DFT results

| Crystal | Symmetry | Case | Theory | Remark | Result |
|---|---|---|---|---|---|
| reaction Mo((CH3)3CN)2(C2H5)Cl* → Mo((CH3)3CN)2Cl* + C2H5* on Mo(110) | - | - | harmonic transition-state theory on RPBE//rev-vdW-DF2 | an earlier saddle may be higher | log10 of the backward rate constant in site⁻¹ s⁻¹ at 300 °C and unit coverages 7.0 |
| amorphous InGaZnO4 with a low mass density of 5.53 g cm⁻³ | - | O atom (bonded to 2 In, 1 Ga and 1 Zn at 1.89 to 2.16 Å), pristine, quenched model 4 | LAK on r2SCAN geometries | such values missed their lab check; a learned potential made the glass | electric quadrupole coupling constant C_Q of the O-17 nucleus 0.72 MHz |
| rutile cell of 16 TiO2 formula units with 2 Ti replaced with Al and 1 O atom removed | - | film orientation: (100), in-plane lattice: clamped to RuO2, space group: P1, configuration: lowest in energy found, axes: ideal rutile cell | DFT (LDA) | the same calculation in PBEsol on the r2SCAN+rVV10 structure missed its lab check; the rutile cell can't hold a distortion that may lower it | high-frequency dielectric constant along a 6.44; high-frequency dielectric constant along b 6.39; optical dielectric constant along the c axis 7.18 |
| LiTaO3 | R3c | LiNbO3-type structure, in uniaxial strain normal to (10-10), lateral lattice held | DFT (r2SCAN) | not checked against measurements | uniaxial-strain ideal strength σ_ideal at the first Cauchy stress maximum 13.2 GPa; ε_eng at peak tensile stress 9.0 %; ideal strength σ_max normalised to the longitudinal elastic modulus 0.053 |